{"formula": "chalcopyrite-type zinc silicon phosphide", "xc": "HSE06", "assured electron complexity factor (HSE06)": 1.3, "assured electron density-of-states effective mass (HSE06) [m_e]": 0.41, "min[E_CB2(k) − E_CB1(k)] for k near the CBM (HSE06, up to 5 eV) [eV]": 0.44, "average effective mass of the heavier carrier (HSE06) [m_e]": 0.48}
{"formula": "CaPbSe2", "sg": "R-3m, rhombohedral", "xc": "HSE06", "assured electron complexity factor (HSE06)": 1.1, "assured electron density-of-states effective mass (HSE06) [m_e]": 0.25, "min[E_CB2(k) − E_CB1(k)] for k near the CBM (HSE06, up to 5 eV) [eV]": 1.36, "average effective mass of the heavier carrier (HSE06) [m_e]": 0.27}
{"formula": "LiZnInAsP", "sg": "P3m1, trigonal", "xc": "HSE06", "assured electron complexity factor (HSE06)": 0.9, "assured electron density-of-states effective mass (HSE06) [m_e]": 0.12, "min[E_CB2(k) − E_CB1(k)] for k near the CBM (HSE06, up to 5 eV) [eV]": 0.73, "average effective mass of the heavier carrier (HSE06) [m_e]": 0.47}